r2SCAN gives Y2CuAl3 (Cm) a computed bandgap of 0.00 eV.
HSEsol gives Ag2CuSnS4 (Fmm2) a computed bandgap of 0.00 eV.
PET-MAD-S 1.6 (machine-learned potential) gives HfAg2 (P6/mmm) an arithmetic mean of the Voigt and Reuss shear moduli of 36.73 GPa, a Young's modulus E in the Hill approximation of 100.3 GPa, an elastic stiffness constant C11 of 191.9 GPa, an elastic stiffness constant C12 of 111.8 GPa, an elastic stiffness constant C13 of 75.76 GPa and an elastic stiffness constant C33 of 209.9 GPa.
PBEsol+D3(BJ) gives MgCd3Sn2O8 (R-3m) (remark: doubtful: it includes the strain energy of another functional's geometry) a ΔHf of -1.57 eV/atom.
PBEsol predicts that Cs2Cd2SnTe4 (C2/m) (remark: doubtful) has a CBM effective mass of 0.33 m_e.
PBEsol gives La2NiCuGe2 (P-6m2) an atomic volume of 21.0 Å³ per atom.
r2SCAN predicts that Mg2GeO4 (Imma) (-1% uniaxial strain along [001]) has a lowest ω_opt(Γ) (< 0 if imaginary) of 161.1 cm⁻¹.
DD-r2SCANH gives SrMgO2 (P4/nmm) (lattice parameters set to BaMgO2 values) a computed bandgap of 5.64 eV.
LDA gives GeBi2Se4 (R-3m) (at 1.5 GPa) a lowest ω_opt(Γ) (< 0 if imaginary) of 39.31 cm⁻¹.
HSE06 predicts that Mg2Co3Ga (R-3m) (+1% equibiaxial strain in (0001)) has a computed bandgap of 0.00 eV.
LDA predicts that Ga5N2AsSb2 (Cm) has an atomic volume of 18.8 Å³ per atom.
r2SCAN+rVV10 gives Mo2O2IBr3 (P1) a computed bandgap of 0.00 eV.
r2SCAN+D4 gives Mg3Zn3SSe2Te3 (Pm) a CBM effective mass of 0.18 m_e.
MS-B86bl gives Sc3SiC (Pm-3m) a density of states within about 0.4 eV of the Fermi energy of 0.442 states/eV per atom.
SCAN gives L10 manganese aluminum a net magnetization of 1.34 μB per atom.
PBEsol predicts that Sr2MnSO6 (Fm-3m) (remark: not the ground state) has an incompressibility of 156 GPa.
r2SCAN+D3(BJ) gives TiSnS4 (P3m1) (-3% equibiaxial strain in (0001)) (remark: without LO-TO splitting) a highest-frequency Γ mode without LO–TO splitting of 404 cm⁻¹.
rVV10 gives 1T-ZrTe2 (P-3m1) (+4.5% uniaxial strain along [1-100], other dimensions held) a computed bandgap of 0.00 eV.
AM05+U gives Ti2SO2 (C2) (remark: doubtful: the cells may be in different spin or electronic states, so their differences needn't come from the stated change) a density of states within about 0.4 eV of the Fermi energy of 0.440 states/eV per atom.
EAM (force field) predicts that Ni2Pt2Al (C2/m) has an incompressibility of 180 GPa.
r2SCAN predicts that PdAuAgCu (P4mm) has a lattice parameter a of 2.899 Å, a c lattice constant of 7.265 Å, a mass per unit volume of 12.91 g/cm³ and an average nearest-neighbor distance of 2.659 Å.
WC gives ZnPd2Cu (Fm-3m) a density of states within about 0.2 eV of the Fermi energy of 0.176 states/eV per atom and a Fermi-surface average of vF of 9.458 10⁵ m/s.
HISS+SOC gives KLaO2 (P63/mmc) a computed bandgap of 5.89 eV.
PBEsol gives InGaSeS (Pm) (remark: doubtful) an ε(0) of 16.9.